First-principles data

formula; symmetry; case; theory; remark; result; measured
cubic Au3IrN; Pm-3m; -; PBE; -; mean density of states in a window of roughly ±0.2 eV centred on EF 0.816 states/eV per atom; -
trigonal ReMoS3Se; P3m1; (0001) in-plane biaxial strain of +1.5%, no out-of-plane cell relaxation; PBE+D3(BJ); -; "mean density of states in a window of roughly ±0.2 eV centred on EF 0.475 states/eV per atom; strain energy Es 4.918 meV/atom; mean biaxial stress (tension positive) 2.857 GPa"; -
orthorhombic TiWO4; Cmmm; biaxially strained by +0.75% in the (001) plane; PBEsol; -; "mean density of states in a window of roughly ±0.2 eV centred on EF 0.585 states/eV per atom; strain energy Es 1.440 meV/atom; mean biaxial stress (tension positive) 3.220 GPa"; -
alpha-ZrSi; -; -; PBE; -; mean density of states in a window of roughly ±0.2 eV centred on EF 0.262 states/eV per atom; -
tetragonal Hf2N; P42/mnm; -; WC; -; mean density of states in a window of roughly ±0.2 eV centred on EF 0.426 states/eV per atom; -
monoclinic Ni3PdGe2Si2; Pm; external pressure of 3 GPa; PBE; -; mean density of states in a window of roughly ±0.2 eV centred on EF 0.319 states/eV per atom; -
Hf2TiNb2N5; Immm; +1.5% biaxial strain in the (010) plane; LDA (VWN); -; mean density of states in a window of roughly ±0.2 eV centred on EF 0.437 states/eV per atom; -
cubic PbI4; P-43m; -; LDA; -; mean density of states in a window of roughly ±0.2 eV centred on EF 0.950 states/eV per atom; -
rock salt TiN; Fm-3m; -1.2% [111] uniaxial strain; WC; -; "mean density of states in a window of roughly ±0.2 eV centred on EF 0.418 states/eV per atom; mean Fermi velocity ⟨vF⟩ 7.082 10⁵ m/s"; -
Pd3Si2; P-6m2; -; LDA; -; mean density of states in a window of roughly ±0.2 eV centred on EF 0.472 states/eV per atom; -
trigonal AuAsPF; P3m1; -; optB88-vdW; -; "mean density of states in a window of roughly ±0.2 eV centred on EF 0.607 states/eV per atom; mean Fermi velocity ⟨vF⟩ 3.810 10⁵ m/s"; -
rhombohedral VTi3C2N2; R3m; -; r2SCAN; -; mean density of states in a window of roughly ±0.2 eV centred on EF 0.400 states/eV per atom; -
hexagonal TaN; P-62m; biaxially strained by +0.75% in the (10-10) plane; r2SCAN; -; "mean density of states in a window of roughly ±0.2 eV centred on EF 0.087 states/eV per atom; strain energy Es 2.519 meV/atom; mean biaxial stress (tension positive) 4.870 GPa"; -
T′-La2PdO4; I4/mmm; -; AM05; -; mean density of states in a window of roughly ±0.2 eV centred on EF 0.274 states/eV per atom; -
Si5C4Ge; P3m1; at 4 GPa; GFN1-xTB (tight binding); -; mean density of states in a window of roughly ±0.2 eV centred on EF 0.183 states/eV per atom; -
LuPtGa2; P4/mmm; -; vdW-DF-cx; -; "mean density of states in a window of roughly ±0.2 eV centred on EF 0.482 states/eV per atom; mean Fermi velocity ⟨vF⟩ 7.244 10⁵ m/s"; -
rhombohedral Nb3Ti2C2N3; R3m; external pressure of 6 GPa; LDA; -; mean density of states in a window of roughly ±0.2 eV centred on EF 0.376 states/eV per atom; -
orthorhombic Ta2HfZrSi2; Amm2; external pressure of 6 GPa; PBE; -; mean density of states in a window of roughly ±0.2 eV centred on EF 0.748 states/eV per atom; -
AlB2-type NbB2; P6/mmm; +1.5% [1-100] uniaxial strain; PBE; -; "mean density of states in a window of roughly ±0.2 eV centred on EF 0.337 states/eV per atom; mean Fermi velocity ⟨vF⟩ 8.113 10⁵ m/s; strain energy Es 3.297 meV/atom; uniaxial stress (tension positive) 7.372 GPa"; -
orthorhombic TiSi; Cmmm; -; PBEsol; -; mean density of states in a window of roughly ±0.2 eV centred on EF 0.566 states/eV per atom; -
orthorhombic NiPtSi2; Pmc21; -3.6% [010] uniaxial strain; LDA; -; mean density of states in a window of roughly ±0.2 eV centred on EF 0.213 states/eV per atom; -
tetragonal NiCoPtSi6; I4mm; -; PBEsol; -; mean density of states in a window of roughly ±0.2 eV centred on EF 0.162 states/eV per atom; -
hexagonal MnNbSi; P-62m; biaxially strained by +3% in the (0001) plane; LDA; -; "mean density of states in a window of roughly ±0.2 eV centred on EF 0.914 states/eV per atom; spin polarization near EF 55.96 %; maximum atom-resolved spin moment 0.535 μ_B"; -
tetragonal ordered Hf0.5Ti0.5Se2; I-4m2; external pressure of 5 GPa; PBE+U+SOC; -; mean density of states in a window of roughly ±0.2 eV centred on EF 0.245 states/eV per atom; -
cubic InTi3N4; Pm-3m; -; PBEsol; -; mean density of states in a window of roughly ±0.2 eV centred on EF 0.484 states/eV per atom; -
InSbPAs; Pmm2; +0.75% biaxial strain in the (010) plane; PBEsol; -; "mean density of states in a window of roughly ±0.2 eV centred on EF 0.270 states/eV per atom; strain energy Es 0.654 meV/atom; mean biaxial stress (tension positive) 0.579 GPa"; -
orthorhombic MoWNbSi6; Imm2; external pressure of 2 GPa; PBEsol; -; mean density of states in a window of roughly ±0.2 eV centred on EF 0.250 states/eV per atom; -
orthorhombic Mn3B; Cmcm; in the Re3B lattice; LDA (VWN); -; "mean density of states in a window of roughly ±0.2 eV centred on EF 1.397 states/eV per atom; spin polarization near EF 27.61 %; maximum atom-resolved spin moment 2.622 μ_B"; -
tetragonal MnO; P42/mmc; in the CuO lattice; PBE; -; "mean density of states in a window of roughly ±0.2 eV centred on EF 0.546 states/eV per atom; mean Fermi velocity ⟨vF⟩ 2.841 10⁵ m/s; spin polarization near EF 2.92 %; maximum atom-resolved spin moment 3.192 μ_B"; unstrained MnO (Fm-3m): ordered moment 5 μB (for Mn, neutron diffraction)
B2 AlRh; Pm-3m; -; PBE; -; "mean density of states in a window of roughly ±0.2 eV centred on EF 0.293 states/eV per atom; mean Fermi velocity ⟨vF⟩ 5.459 10⁵ m/s"; -
orthorhombic VNBr; Cmmm; -; PBE; -; "mean density of states in a window of roughly ±0.2 eV centred on EF 0.418 states/eV per atom; spin polarization near EF 66.49 %; maximum atom-resolved spin moment 1.024 μ_B"; -
trigonal HgMn3STe3; P3m1; in the Mg3HgSTe3 lattice; LDA; doubtful; "mean density of states in a window of roughly ±0.2 eV centred on EF 0.272 states/eV per atom; spin polarization near EF -33.44 %"; -